First-principles data

| formula | symmetry | method | result |
|---|---|---|---|
| defect chalcopyrite HgAl2Se4 | I-4 | r2SCAN+rVV10 | G-modulus 22 GPa; Young's modulus (Y) 55 GPa |
| Nb$_{8}$Ga$_{7}$ScO$_{32}$ | #8 | r2SCANh | computed E$_{g}$^SOC 4.89 eV; theoretical density 4.95 g cm⁻³; decomposition energy ΔE$_{d}$ (compound minus competing phases) 8 meV per atom |